DFT results

DD-PBE0 on HSE06 geometries predicts that a Zn_La center in hexagonal lanthanum oxide [P-3m1, trigonal] (charge 0, spin 1/2, about Cs symmetry, nucleus: O with 5 La at 2.70 to 2.80 Å and 3 O at 2.97 to 3.11 Å, with the most spin) (remark: a lower, rearranged state exists) has a ¹⁷O isotropic hyperfine coupling constant of -38.2 MHz, a uniaxial hyperfine constant b of the oxygen-17 nucleus (A∥ = a + 2b) of -125 MHz, an eQV_zz/h at the ¹⁷O nucleus of -15.8 MHz and a spin density integrated over the atom's Voronoi cell of 0.881 electrons.
r2SCAN predicts that a free-standing (0001) nanofilm (thickness 0.39 nm) of Al-Ir compound Al3Ir [P63/mmc, hexagonal] (3 atomic planes, both surfaces ending in Al 1.32 Å above the adjacent Al/Ir plane as cut, [11-20] transport direction, at 300 K) (remark: not checked against measurements; magnetic here, unlike the bulk, perhaps spuriously; another spin state competes) has a Sharvin conductance per unit width with EF shifted by -0.2 eV of 2.33 G₀/nm, a Sharvin conductance per unit width with EF shifted by -0.1 eV of 2.89 G₀/nm, a Sharvin conductance per unit width with EF shifted by +0.1 eV of 2.63 G₀/nm and a Sharvin conductance per unit width with EF shifted by +0.2 eV of 2.53 G₀/nm.
HSE06 gives intralayer B interstitial in free-standing monolayer 1T-PtSe2 (remark: such sites, shapes and spins missed their lab check) a total spin magnetisation (q = -1) of 0.0 Bohr magnetons, a nearest-neighbour B–Pt distance in charge state -1 of 2.02 Å and a Bader partial charge on the B atom, cell charge -1 of 0.91 e.
r²SCAN+rVV10 gives gallium adatom on a free-standing trigonal-prismatic (2H) MoTe2 monolayer (remark: not checked against measurements) a binding energy of the free neutral atom to the sheet (positive if bound) of 1.40 eV.